First-principles data

Q: What does transition-state theory on HSE06-D3(BJ)//r2SCAN+rVV10 give for the reaction O-H* + MoO2Cl2 → O-MoO2Cl* + HCl at a full inhibitor layer of butanoic acid (bound by nPrCOOH + OH* → C4H7O2* + H2O; 3.4 per nm²) on amorphous SiO2 with 4.1 OH per nm² (1.45 nm² cell, gas at 10 Pa) (remark: not checked against measurements; an unconfirmed saddle; one patch of a glass that a learned potential made; the separated products may be too high; the slab has a lower form; with estimated vibrations)?
A: The log₁₀ of the net reaction rate per surface site (s⁻¹) at 250 °C, side reactions ignored is -9.1, the log₁₀ of the net reaction rate per surface site (s⁻¹) at 400 °C, side reactions ignored is -7.3 and the log₁₀ of the net reaction rate per surface site (s⁻¹) at 550 °C, side reactions ignored is -6.1.